Relaxed structures from a DFT study of Li on Al's site in Al7BN8 (Cm)

They can include metastable forms and reference structures, such as a clean host or a free molecule. Learned potentials proposed many of the starting structures, and made any amorphous part.

A periodic cell (Al41B6LiN48), relaxed in r2SCAN with forces of up to 0.11 eV/Å left:
96
Lattice="9.7657 0 0.0055 4.8829 -9.1373 0.0027 -0.0177 0 -10.5579" pbc="T T T"
Al 9.888 -9.125 -10.518
Al 5.071 -6.12 -10.529
N 8.01 -3.105 -10.543
Al 9.899 -3.084 -10.517
Al 4.859 -3.047 -10.549
Al 9.825 -6.141 -10.398
N 8.093 -6.168 -9.756
Li 7.227 -7.803 -9.651
N 10.6 -7.642 -9.673
Al 12.46 -7.609 -9.66
Al 7.362 -1.569 -9.66
Al 2.485 -1.467 -9.68
N 5.268 -7.688 -9.637
Al 2.531 -4.608 -9.644
N 10.447 -4.576 -9.59
N 5.513 -4.543 -9.643
N 5.486 -1.565 -9.62
N 10.37 -1.525 -9.635
Al 7.383 -4.5 -9.492
N 8.246 -6.875 -8.347
Al 9.951 -7.492 -7.974
Al 4.988 -7.606 -7.861
Al 4.967 -4.563 -7.863
Al 9.794 -1.566 -7.88
Al 4.938 -1.474 -7.855
N 3.079 -4.698 -7.795
Al 9.81 -4.567 -7.848
N 7.894 -1.565 -7.797
N 12.837 -7.464 -7.731
N 7.89 -4.211 -7.696
N 2.987 -1.415 -7.743
Al 7.397 -5.91 -7.068
N 10.35 -9.053 -7.023
Al 12.219 -9.082 -6.981
N 5.569 -6.083 -6.999
B 12.251 -6.093 -6.974
N 10.67 -6.047 -6.988
Al 2.477 -3.124 -6.974
N 5.671 -2.995 -7
B 7.328 -2.967 -6.983
N 10.41 -3.046 -6.975
N 0.848 -0.07 -6.981
B 2.296 -0.443 -6.792
N 12.754 -6.095 -5.358
N 7.846 -3.005 -5.363
N 2.94 -0.083 -5.439
Al 4.871 -6.095 -5.294
N 8.014 -6.116 -5.335
Al 9.899 -6.101 -5.281
Al 9.741 -3.05 -5.266
Al 4.981 -3.041 -5.259
Al 4.868 -0.004 -5.299
N 3.105 -3.073 -5.245
Al 0.063 -0.022 -5.238
N 7.968 -0.003 -5.245
Al 7.337 -7.616 -4.482
Al 7.363 -4.593 -4.455
N 5.474 -7.607 -4.384
N 10.337 -7.645 -4.353
Al 12.23 -7.645 -4.354
Al 2.47 -4.561 -4.355
N 5.49 -4.595 -4.373
N 5.456 -1.493 -4.357
N 10.348 -4.56 -4.344
Al 2.461 -1.619 -4.318
N 10.356 -1.557 -4.345
Al 7.337 -1.489 -4.343
Al 4.92 -7.668 -2.598
Al 9.828 -7.605 -2.561
N 7.874 -7.459 -2.613
N 7.879 -4.779 -2.577
Al 9.831 -4.619 -2.563
Al 4.918 -4.549 -2.599
Al 4.934 -1.534 -2.564
Al 9.82 -1.538 -2.565
N 12.784 -7.741 -2.523
N 3.016 -4.462 -2.524
N 3.021 -1.666 -2.529
N 7.906 -1.448 -2.525
B 7.206 -6.126 -2.229
N 5.754 -6.11 -1.815
Al 12.234 -6.104 -1.678
B 2.446 -3.06 -1.706
N 5.524 -3.063 -1.72
Al 7.356 -3.088 -1.698
N 10.565 -3.072 -1.731
N 0.654 -0.017 -1.741
Al 2.492 -0.003 -1.676
N 5.698 -0.009 -1.747
B 7.321 -0.038 -1.7
N 10.365 -6.106 -1.644
N 7.882 -0.076 -0.182
N 2.984 -3.059 -0.13
N 12.965 -6.06 -0.013
N 3.202 -0.077 -0.035
Al 9.769 -0.039 -0.012

A periodic cell (Al41B6LiN48, charge +2), relaxed in r2SCAN with forces of up to 0.50 eV/Å left:
96
Lattice="9.7657 0 0.0055 4.8829 -9.1373 0.0027 -0.0177 0 -10.5579" pbc="T T T"
Al 4.992 -6.106 -10.554
Al 10.001 -6.175 -10.459
N 8.009 -3.106 -10.534
Al 9.895 -3.067 -10.534
Al 5.014 -0.022 -10.542
Li 7.133 -7.787 -9.845
N 10.605 -7.683 -9.676
Al 12.472 -7.633 -9.678
Al 7.359 -1.555 -9.663
Al 2.481 -1.459 -9.671
N 5.262 -7.662 -9.646
Al 2.513 -4.593 -9.644
N 5.512 -4.572 -9.643
N 10.393 -4.589 -9.597
N 5.48 -1.582 -9.623
N 10.366 -1.521 -9.633
N 8.283 -6.14 -9.505
Al 7.339 -4.405 -9.451
N 8.332 -6.759 -8.382
Al 4.954 -7.614 -7.859
Al 10.103 -7.558 -7.95
Al 4.936 -4.57 -7.86
Al 4.938 -1.499 -7.855
Al 9.797 -1.548 -7.878
N 3.048 -4.705 -7.802
Al 9.839 -4.502 -7.822
N 7.895 -1.583 -7.801
N 12.798 -7.473 -7.745
N 7.91 -4.22 -7.684
N 2.991 -1.406 -7.747
N 10.367 -9.091 -7.012
Al 12.238 -9.117 -6.967
N 5.561 -6.096 -7.012
B 12.25 -6.085 -6.981
N 10.609 -6.039 -7.003
Al 7.353 -5.844 -6.98
Al 2.488 -3.108 -6.965
N 5.672 -3.019 -7.005
B 7.33 -2.958 -6.957
N 10.424 -3.014 -6.965
N 0.848 -0.048 -6.988
B 2.292 -0.445 -6.779
N 12.732 -6.096 -5.393
N 7.845 -3.006 -5.367
N 2.941 -0.081 -5.435
Al 4.858 -6.101 -5.289
N 8.003 -6.111 -5.313
Al 9.885 -6.102 -5.266
Al 4.982 -3.046 -5.256
Al 9.742 -3.039 -5.257
Al 4.864 -0.016 -5.29
N 3.11 -3.071 -5.245
Al 0.065 -0.023 -5.23
N 7.973 -0.01 -5.244
Al 7.331 -7.622 -4.472
Al 12.229 -7.652 -4.366
N 5.471 -7.604 -4.381
N 10.338 -7.65 -4.365
Al 2.463 -4.557 -4.367
N 5.487 -4.605 -4.375
Al 7.361 -4.58 -4.426
N 10.342 -4.559 -4.35
N 5.459 -1.5 -4.358
Al 2.465 -1.622 -4.311
N 10.362 -1.554 -4.34
Al 7.338 -1.49 -4.337
Al 4.915 -7.681 -2.602
Al 9.823 -7.626 -2.582
N 7.871 -7.465 -2.602
N 7.876 -4.776 -2.564
Al 9.825 -4.611 -2.573
Al 4.911 -4.548 -2.606
Al 4.934 -1.548 -2.572
Al 9.815 -1.538 -2.567
N 12.779 -7.749 -2.532
N 3.008 -4.464 -2.533
N 3.021 -1.681 -2.515
N 7.901 -1.446 -2.519
B 7.198 -6.126 -2.237
N 5.747 -6.117 -1.799
N 5.696 -0.019 -1.756
N 10.373 -6.117 -1.682
Al 12.245 -6.109 -1.715
B 2.44 -3.062 -1.715
N 5.523 -3.072 -1.719
Al 7.353 -3.085 -1.696
N 10.564 -3.077 -1.735
N 0.66 -0.021 -1.738
Al 2.494 -0.025 -1.686
B 7.324 -0.048 -1.716
N 7.887 -0.079 -0.184
N 2.975 -3.057 -0.116
N 12.909 -6.058 -0.014
Al 4.87 -3.055 -0.002
N 3.2 -0.04 -0.02
Al 9.766 -0.044 -0.021

A periodic cell (Al41B6LiN48, charge +2, atomic moments summing to 1.3 μB), relaxed in r2SCAN with forces of up to 0.33 eV/Å left:
96
Lattice="9.7657 0 0.0055 4.8829 -9.1373 0.0027 -0.0177 0 -10.5579" pbc="T T T"
Al 9.984 -6.137 -10.45
N 8.02 -3.105 -10.543
Al 9.908 -3.066 -10.534
Al 5.009 -0.013 -10.538
Li 7.105 -7.898 -9.67
N 10.582 -7.655 -9.67
Al 12.479 -7.624 -9.679
Al 7.359 -1.556 -9.667
Al 2.49 -1.47 -9.682
N 5.224 -7.67 -9.639
N 8.143 -6.23 -9.571
Al 2.52 -4.592 -9.645
N 5.527 -4.573 -9.647
N 10.409 -4.581 -9.592
N 5.483 -1.578 -9.624
N 10.371 -1.518 -9.637
Al 7.351 -4.4 -9.467
N 8.253 -6.822 -8.434
Al 4.938 -7.615 -7.854
Al 10.14 -7.527 -7.926
Al 4.944 -4.568 -7.864
Al 4.937 -1.494 -7.859
Al 9.801 -1.549 -7.882
N 3.059 -4.7 -7.8
Al 9.85 -4.507 -7.826
N 7.895 -1.589 -7.803
N 2.992 -1.403 -7.751
N 12.785 -7.474 -7.739
N 7.921 -4.238 -7.7
N 10.361 -9.082 -7.013
Al 12.236 -9.121 -6.966
N 5.571 -6.099 -7.017
B 12.249 -6.076 -6.965
N 10.632 -6.022 -6.989
Al 7.364 -5.85 -6.978
Al 2.492 -3.105 -6.967
N 5.681 -3.017 -7.009
B 7.334 -2.961 -6.965
N 10.426 -3.014 -6.968
N 0.847 -0.048 -6.99
B 2.293 -0.443 -6.781
N 12.745 -6.092 -5.386
N 7.849 -3.01 -5.376
N 2.943 -0.078 -5.437
Al 4.866 -6.099 -5.289
N 8.014 -6.116 -5.318
Al 9.897 -6.096 -5.261
Al 4.987 -3.045 -5.258
Al 9.747 -3.037 -5.259
Al 4.865 -0.012 -5.286
N 3.114 -3.069 -5.247
Al 0.067 -0.023 -5.231
N 7.974 -0.008 -5.245
Al 7.332 -7.624 -4.472
N 5.473 -7.604 -4.383
N 10.339 -7.645 -4.36
Al 12.231 -7.648 -4.363
Al 2.469 -4.553 -4.365
N 5.493 -4.604 -4.377
Al 7.365 -4.581 -4.429
N 5.462 -1.499 -4.359
N 10.347 -4.554 -4.347
Al 2.468 -1.62 -4.312
N 10.365 -1.553 -4.342
Al 7.341 -1.491 -4.341
Al 4.914 -7.676 -2.602
Al 9.822 -7.622 -2.576
N 7.872 -7.463 -2.607
N 7.879 -4.775 -2.569
Al 9.826 -4.602 -2.572
Al 4.914 -4.546 -2.606
Al 4.934 -1.543 -2.571
Al 9.819 -1.535 -2.569
N 12.777 -7.746 -2.53
N 3.01 -4.46 -2.533
N 3.021 -1.673 -2.518
N 7.903 -1.443 -2.523
B 7.197 -6.127 -2.239
N 5.747 -6.114 -1.805
N 5.695 -0.014 -1.753
N 10.363 -6.109 -1.674
Al 12.242 -6.104 -1.712
B 2.448 -3.058 -1.718
N 5.528 -3.069 -1.722
Al 7.357 -3.082 -1.705
N 10.571 -3.071 -1.735
N 0.656 -0.018 -1.74
Al 2.492 -0.012 -1.677
B 7.318 -0.043 -1.717
N 7.876 -0.077 -0.185
N 2.984 -3.059 -0.121
Al 5.023 -6.113 0.001
N 12.914 -6.053 -0.018
Al 4.875 -3.053 -0.005
N 3.199 -0.044 -0.019
Al 9.757 -0.045 -0.025

A periodic cell (Al41B6LiN48, charge -1, atomic moments summing to 0.7 μB), relaxed in r2SCAN with forces of up to 0.15 eV/Å left:
96
Lattice="9.7657 0 0.0055 4.8829 -9.1373 0.0027 -0.0177 0 -10.5579" pbc="T T T"
Al 4.861 -3.036 -10.551
Al 4.892 -9.126 -10.549
Al 9.891 -9.135 -10.528
Al 5.017 -6.099 -10.533
N 12.885 -6.072 -10.544
N 8.014 -3.038 -10.538
Al 9.891 -3.049 -10.529
Al 2.478 -4.6 -9.652
Al 7.361 -4.545 -9.667
N 5.36 -7.629 -9.624
Li 7.363 -7.643 -9.636
N 10.397 -7.589 -9.628
Al 12.298 -7.577 -9.639
N 10.361 -4.608 -9.64
N 5.482 -4.536 -9.638
N 5.513 -1.553 -9.63
Al 7.383 -1.552 -9.646
N 10.376 -1.501 -9.632
Al 2.495 -1.443 -9.639
Al 9.819 -7.659 -7.861
Al 4.969 -7.611 -7.858
Al 4.949 -4.592 -7.863
Al 9.832 -4.572 -7.862
Al 4.955 -1.522 -7.862
Al 9.849 -1.537 -7.854
N 12.794 -7.487 -7.768
N 3.029 -4.706 -7.803
N 7.914 -4.462 -7.811
N 7.93 -1.655 -7.8
N 3.044 -1.418 -7.792
N 7.94 -7.804 -7.629
B 7.347 -9.12 -6.969
N 5.535 -6.092 -6.985
Al 7.373 -6.12 -6.99
N 10.576 -6.107 -7.014
B 12.21 -6.115 -6.999
Al 2.497 -3.055 -6.989
N 5.704 -3.057 -7.014
B 7.333 -3.056 -7.006
N 10.421 -3.06 -6.994
N 0.82 -0.012 -6.997
N 5.55 -0.023 -6.984
Al 7.385 -0.008 -6.977
N 12.742 -6.098 -5.39
N 7.861 -3.049 -5.414
Al 4.875 -6.098 -5.275
N 8.012 -6.09 -5.253
Al 9.889 -6.101 -5.259
N 3.129 -3.054 -5.259
Al 9.761 -3.056 -5.279
Al 5.006 -3.049 -5.259
Al 0.129 -0.009 -5.251
N 2.98 -0.027 -5.348
Al 4.875 -0.011 -5.272
N 8.017 -0.008 -5.248
Al 12.262 -7.652 -4.359
N 5.497 -7.593 -4.358
Al 7.379 -7.587 -4.361
N 10.382 -7.647 -4.359
N 5.489 -4.595 -4.36
Al 7.369 -4.594 -4.384
N 10.382 -4.552 -4.361
Al 2.495 -4.544 -4.367
N 10.373 -1.563 -4.351
Al 7.378 -1.498 -4.363
Al 2.489 -1.573 -4.349
N 5.499 -1.509 -4.35
Al 4.966 -7.622 -2.575
Al 9.842 -7.606 -2.578
N 7.929 -4.653 -2.566
Al 4.958 -4.552 -2.577
Al 9.841 -4.579 -2.58
Al 4.953 -1.53 -2.567
Al 9.847 -1.51 -2.568
N 12.816 -7.735 -2.521
N 7.93 -7.479 -2.536
N 3.043 -4.439 -2.527
N 3.036 -1.659 -2.52
N 7.931 -1.394 -2.524
N 5.555 -9.135 -1.719
Al 7.398 -9.11 -1.678
N 10.609 -9.135 -1.738
N 5.705 -6.082 -1.748
B 7.345 -6.071 -1.717
N 10.433 -6.093 -1.722
Al 12.271 -6.088 -1.703
B 2.46 -3.034 -1.713
N 5.548 -3.042 -1.709
Al 7.391 -3.037 -1.705
N 10.594 -3.047 -1.73
B 7.345 -0.001 -1.716
N 7.881 -5.983 -0.247
N 2.98 -3.044 -0.119
N 7.874 -0.007 -0.136
Al 9.746 -6.118 -0.006
N 3.204 -0.053 -0.02

A periodic cell (Al41B6LiN48, charge +1, atomic moments summing to 0.7 μB), relaxed in r2SCAN with forces of up to 0.52 eV/Å left:
96
Lattice="9.7657 0 0.0055 4.8829 -9.1373 0.0027 -0.0177 0 -10.5579" pbc="T T T"
Al 5.028 -6.114 -10.543
N 8.011 -3.113 -10.535
Al 9.901 -3.078 -10.527
Al 5.012 -0.007 -10.533
Al 9.907 -6.158 -10.427
Li 7.183 -7.843 -9.671
N 10.599 -7.664 -9.674
Al 12.46 -7.622 -9.668
Al 7.363 -1.564 -9.663
Al 2.486 -1.471 -9.68
N 5.278 -7.672 -9.64
N 8.191 -6.165 -9.599
Al 2.524 -4.601 -9.647
N 5.514 -4.56 -9.644
N 10.428 -4.582 -9.599
N 5.485 -1.576 -9.624
N 10.369 -1.523 -9.637
Al 7.361 -4.462 -9.471
N 8.275 -6.817 -8.376
Al 10.012 -7.522 -7.962
Al 4.965 -7.607 -7.861
Al 4.95 -4.565 -7.861
Al 9.794 -1.556 -7.881
Al 4.939 -1.486 -7.857
N 3.064 -4.7 -7.8
Al 9.828 -4.535 -7.842
N 7.893 -1.573 -7.8
N 12.818 -7.468 -7.741
N 7.902 -4.216 -7.691
N 2.99 -1.41 -7.749
N 10.356 -9.069 -7.021
Al 12.227 -9.096 -6.978
N 5.565 -6.089 -7.006
B 12.246 -6.086 -6.977
N 10.643 -6.043 -6.998
Al 7.375 -5.879 -7.029
Al 2.482 -3.116 -6.971
N 5.673 -3.005 -7.003
B 7.329 -2.96 -6.968
N 10.417 -3.03 -6.974
N 0.847 -0.056 -6.986
B 2.293 -0.445 -6.784
N 12.744 -6.094 -5.375
N 7.846 -3.003 -5.366
N 2.943 -0.08 -5.436
Al 4.864 -6.096 -5.293
N 8.008 -6.112 -5.328
Al 9.894 -6.098 -5.278
Al 4.981 -3.043 -5.258
Al 9.742 -3.044 -5.263
Al 4.867 -0.007 -5.295
N 3.107 -3.07 -5.246
Al 0.062 -0.021 -5.235
N 7.968 -0.004 -5.247
Al 7.334 -7.617 -4.48
N 5.472 -7.605 -4.382
N 10.337 -7.643 -4.358
Al 12.228 -7.645 -4.361
Al 2.466 -4.558 -4.363
N 5.489 -4.6 -4.374
Al 7.363 -4.585 -4.443
N 5.457 -1.494 -4.359
N 10.344 -4.558 -4.346
Al 2.463 -1.618 -4.314
N 10.359 -1.554 -4.343
Al 7.338 -1.488 -4.341
Al 4.915 -7.674 -2.6
Al 9.825 -7.616 -2.572
N 7.873 -7.463 -2.611
N 7.878 -4.774 -2.573
Al 9.827 -4.611 -2.566
Al 4.913 -4.547 -2.602
Al 4.933 -1.542 -2.57
Al 9.817 -1.537 -2.566
N 12.779 -7.745 -2.528
N 3.009 -4.464 -2.53
N 3.02 -1.671 -2.521
N 7.903 -1.444 -2.522
B 7.2 -6.125 -2.237
N 5.75 -6.112 -1.807
N 5.697 -0.015 -1.753
N 10.366 -6.111 -1.662
Al 12.237 -6.108 -1.694
B 2.447 -3.06 -1.711
N 5.528 -3.067 -1.722
Al 7.359 -3.086 -1.697
N 10.568 -3.072 -1.734
N 0.657 -0.018 -1.74
Al 2.493 -0.01 -1.678
B 7.323 -0.043 -1.709
N 7.887 -0.077 -0.182
N 2.986 -3.059 -0.126
N 12.939 -6.062 -0.013
Al 4.877 -3.054 0
N 3.201 -0.058 -0.025
Al 9.77 -0.038 -0.015

A periodic cell (Al41B6LiN48, charge +3, atomic moments summing to 0.7 μB), relaxed in r2SCAN with forces of up to 0.18 eV/Å left:
96
Lattice="9.7657 0 0.0055 4.8829 -9.1373 0.0027 -0.0177 0 -10.5579" pbc="T T T"
Al 9.984 -6.16 -10.468
N 8.004 -3.111 -10.538
Al 9.882 -3.073 -10.539
Li 7.183 -7.859 -9.762
N 5.31 -7.675 -9.651
N 10.581 -7.672 -9.677
Al 12.454 -7.626 -9.675
Al 7.372 -1.57 -9.655
Al 2.513 -4.608 -9.632
N 5.504 -4.573 -9.641
N 10.392 -4.588 -9.597
N 5.484 -1.588 -9.623
Al 2.442 -1.522 -9.618
N 10.353 -1.523 -9.632
N 8.262 -6.143 -9.508
Al 7.33 -4.405 -9.45
N 8.319 -6.762 -8.375
Al 4.959 -7.614 -7.861
Al 10.105 -7.554 -7.938
Al 4.934 -4.57 -7.856
Al 9.786 -1.546 -7.867
N 12.798 -7.473 -7.759
N 3.046 -4.699 -7.798
Al 9.838 -4.497 -7.817
N 7.89 -1.582 -7.8
Al 4.947 -1.499 -7.849
N 7.908 -4.216 -7.685
N 2.99 -1.396 -7.748
N 10.366 -9.09 -7.011
Al 12.236 -9.115 -6.966
N 5.555 -6.097 -7.014
B 12.249 -6.079 -6.98
N 10.608 -6.034 -7.002
Al 7.347 -5.838 -6.974
Al 2.485 -3.108 -6.952
N 5.67 -3.02 -7.004
B 7.329 -2.962 -6.955
N 10.423 -3.009 -6.963
N 0.849 -0.048 -6.989
B 2.289 -0.442 -6.775
N 12.727 -6.092 -5.398
N 7.842 -3.004 -5.367
N 2.938 -0.077 -5.44
Al 4.855 -6.098 -5.29
N 8.003 -6.108 -5.31
Al 9.882 -6.096 -5.265
Al 4.984 -3.047 -5.252
Al 9.739 -3.036 -5.252
Al 4.864 -0.013 -5.289
N 3.111 -3.066 -5.238
Al 0.064 -0.016 -5.23
N 7.974 -0.004 -5.246
Al 7.328 -7.615 -4.482
N 5.471 -7.599 -4.381
N 10.333 -7.645 -4.368
Al 12.224 -7.648 -4.37
Al 2.461 -4.553 -4.364
N 5.485 -4.605 -4.373
Al 7.357 -4.578 -4.426
N 10.343 -4.555 -4.352
N 5.458 -1.498 -4.36
Al 2.462 -1.616 -4.321
Al 7.338 -1.485 -4.343
N 10.364 -1.548 -4.338
Al 4.909 -7.666 -2.608
Al 9.831 -7.617 -2.589
N 7.872 -7.458 -2.591
N 7.876 -4.779 -2.563
Al 9.826 -4.608 -2.578
Al 4.913 -4.545 -2.605
Al 4.949 -1.548 -2.579
Al 9.809 -1.538 -2.571
N 12.779 -7.745 -2.532
N 3.007 -4.453 -2.525
N 3.026 -1.67 -2.5
N 7.9 -1.44 -2.518
B 7.196 -6.115 -2.236
N 5.75 -6.112 -1.801
Al 2.46 0.001 -1.761
N 5.7 -0.015 -1.772
N 10.373 -6.112 -1.683
Al 12.244 -6.103 -1.716
B 2.432 -3.063 -1.716
N 5.524 -3.068 -1.719
Al 7.352 -3.086 -1.702
N 10.564 -3.071 -1.733
N 0.646 -0.014 -1.738
B 7.335 -0.045 -1.731
N 7.871 -0.073 -0.178
N 2.976 -3.05 -0.115
N 3.242 -0.146 -0.077
Al 5.029 -6.112 0.001
N 12.92 -6.063 -0.013
Al 4.879 -3.062 -0.005
Al 5.141 -0.034 0.002
Al 9.752 -0.043 -0.022

A periodic cell (Al41B6LiN48, charge +3, atomic moments summing to 2 μB), relaxed in r2SCAN with forces of up to 0.11 eV/Å left:
96
Lattice="9.7657 0 0.0055 4.8829 -9.1373 0.0027 -0.0177 0 -10.5579" pbc="T T T"
Al 9.977 -6.118 -10.453
N 8.014 -3.111 -10.546
Al 9.894 -3.069 -10.537
Al 5.128 -0.023 -10.55
Li 7.115 -7.929 -9.671
N 10.562 -7.646 -9.671
Al 12.463 -7.615 -9.674
Al 7.372 -1.572 -9.657
N 5.249 -7.681 -9.648
N 8.134 -6.25 -9.589
Al 2.521 -4.596 -9.628
N 5.519 -4.573 -9.645
N 10.413 -4.572 -9.59
N 5.489 -1.582 -9.622
Al 2.445 -1.528 -9.616
N 10.355 -1.516 -9.632
Al 7.345 -4.409 -9.468
N 8.227 -6.853 -8.449
Al 4.944 -7.617 -7.856
Al 10.148 -7.522 -7.914
Al 4.948 -4.571 -7.858
Al 9.79 -1.549 -7.867
N 12.783 -7.473 -7.751
N 3.063 -4.695 -7.792
Al 9.849 -4.505 -7.822
N 7.893 -1.593 -7.801
Al 4.948 -1.494 -7.85
N 7.921 -4.244 -7.704
N 2.992 -1.397 -7.749
N 10.362 -9.08 -7.013
Al 12.237 -9.121 -6.964
N 5.567 -6.102 -7.016
B 12.249 -6.065 -6.96
N 10.63 -6.016 -6.986
Al 7.359 -5.854 -6.978
Al 2.49 -3.108 -6.95
N 5.68 -3.02 -7.007
B 7.335 -2.97 -6.964
N 10.427 -3.012 -6.964
N 0.847 -0.05 -6.988
B 2.289 -0.439 -6.776
N 12.741 -6.088 -5.387
N 7.848 -3.009 -5.378
N 2.941 -0.075 -5.44
Al 4.864 -6.097 -5.288
N 8.013 -6.114 -5.318
Al 9.893 -6.09 -5.259
Al 4.99 -3.047 -5.255
Al 9.746 -3.036 -5.255
Al 4.865 -0.01 -5.287
N 3.116 -3.063 -5.236
Al 0.066 -0.017 -5.23
N 7.975 -0.004 -5.246
Al 7.331 -7.617 -4.48
N 5.475 -7.601 -4.381
N 10.337 -7.642 -4.364
Al 12.229 -7.645 -4.367
N 5.493 -4.603 -4.375
Al 7.364 -4.58 -4.431
Al 2.469 -4.55 -4.359
N 5.462 -1.497 -4.362
N 10.349 -4.551 -4.346
Al 2.466 -1.612 -4.32
Al 7.341 -1.488 -4.347
N 10.367 -1.548 -4.338
Al 4.908 -7.662 -2.608
Al 9.83 -7.61 -2.584
N 7.873 -7.456 -2.595
N 7.879 -4.775 -2.567
Al 9.827 -4.602 -2.575
Al 4.917 -4.543 -2.606
Al 4.949 -1.543 -2.579
Al 9.811 -1.535 -2.572
N 12.776 -7.74 -2.528
N 3.01 -4.446 -2.522
N 3.028 -1.659 -2.499
N 7.902 -1.437 -2.522
B 7.195 -6.113 -2.235
Al 7.34 -9.126 -1.755
N 5.748 -6.109 -1.805
N 5.698 -0.009 -1.77
N 10.365 -6.105 -1.671
Al 12.241 -6.096 -1.711
B 2.438 -3.058 -1.716
N 5.528 -3.064 -1.723
Al 7.355 -3.083 -1.709
N 10.57 -3.066 -1.732
N 0.642 -0.01 -1.737
B 7.327 -0.04 -1.733
N 7.853 -0.072 -0.178
N 2.988 -3.04 -0.116
N 3.245 -0.147 -0.076
Al 5.034 -6.115 0
N 12.92 -6.05 -0.013
Al 4.887 -3.057 -0.007
Al 9.735 -0.047 -0.026

A periodic cell (Al41B6LiN48, charge -2), relaxed in r2SCAN with forces of up to 0.29 eV/Å left:
96
Lattice="9.7657 0 0.0055 4.8829 -9.1373 0.0027 -0.0177 0 -10.5579" pbc="T T T"
Al 9.748 -6.099 -10.551
Al 4.882 -9.12 -10.543
Al 9.888 -9.131 -10.527
Al 5.005 -6.114 -10.511
N 12.885 -6.079 -10.537
Al 4.87 -3.044 -10.547
N 8.004 -3.046 -10.534
Al 9.882 -3.049 -10.526
N 3.132 -0.002 -10.531
N 5.498 -7.648 -9.715
N 10.38 -7.587 -9.652
Al 7.318 -7.656 -9.613
Al 12.287 -7.567 -9.602
Al 2.487 -4.601 -9.639
N 10.369 -4.598 -9.638
N 5.482 -4.536 -9.641
Al 7.358 -4.54 -9.637
Al 2.487 -1.49 -9.64
N 5.503 -1.544 -9.641
Al 7.385 -1.547 -9.637
N 10.374 -1.51 -9.64
Al 9.867 -7.629 -7.857
Al 9.819 -4.553 -7.856
Al 4.963 -1.515 -7.858
N 7.946 -7.752 -7.793
Li 4.945 -7.611 -7.848
N 12.648 -7.446 -7.777
N 3.022 -4.683 -7.811
Al 4.95 -4.622 -7.848
N 7.917 -4.433 -7.805
N 7.929 -1.631 -7.797
Al 9.862 -1.498 -7.843
N 3.063 -1.428 -7.816
Al 12.28 -9.089 -6.988
Al 7.346 -6.116 -6.983
N 10.542 -6.069 -7
B 12.189 -6.137 -7.028
N 5.56 -6.035 -6.952
Al 2.495 -3.051 -6.994
N 10.418 -3.053 -6.998
N 5.707 -3.037 -7.023
B 7.33 -3.042 -7.011
N 0.896 -0.093 -6.965
B 2.421 -0.015 -6.992
N 5.542 -0.016 -6.979
N 12.731 -6.092 -5.374
N 7.863 -3.05 -5.399
N 3.006 -0.002 -5.358
Al 5.031 -9.127 -5.291
Al 4.875 -6.105 -5.312
Al 9.89 -6.091 -5.25
Al 5.014 -3.055 -5.269
N 3.131 -3.043 -5.258
Al 9.764 -3.043 -5.285
Al 4.887 -0.004 -5.271
N 8.025 0 -5.252
N 8.021 -6.098 -5.244
Al 7.372 -7.585 -4.362
Al 12.276 -7.645 -4.361
Al 7.361 -4.609 -4.376
Al 2.501 -4.542 -4.372
N 10.382 -4.538 -4.351
Al 2.488 -1.552 -4.367
N 5.506 -1.508 -4.353
Al 7.386 -1.491 -4.374
N 5.494 -7.591 -4.343
N 10.392 -7.641 -4.348
N 5.483 -4.591 -4.342
N 10.372 -1.553 -4.346
Al 4.969 -7.628 -2.567
Al 9.841 -7.603 -2.576
Al 4.958 -4.556 -2.573
Al 9.841 -4.579 -2.579
Al 4.961 -1.536 -2.58
Al 9.84 -1.517 -2.578
N 12.811 -7.742 -2.508
N 7.924 -7.488 -2.51
N 7.926 -4.688 -2.523
N 3.039 -4.439 -2.518
N 3.044 -1.651 -2.518
N 7.923 -1.401 -2.519
Al 7.382 -9.136 -1.688
B 12.228 -9.134 -1.701
N 5.709 -6.079 -1.738
B 7.334 -6.089 -1.704
N 10.428 -6.091 -1.716
Al 12.271 -6.093 -1.694
N 10.591 -3.051 -1.727
B 2.459 -3.046 -1.716
N 5.545 -3.041 -1.708
Al 7.385 -3.046 -1.701
N 0.663 -0.019 -1.728
N 5.709 0 -1.736
N 7.874 -6.085 -0.12
N 2.988 -3.044 -0.127
N 7.871 0 -0.122
